With r2SCAN, we obtain for CdCu<sub>2</sub>SiSe<sub>4</sub> [I-42m, no. 121] (remark: signs depend on the cell's orientation) a nonlinear optical coefficient d<sub>14</sub> of -39.3 pm/V.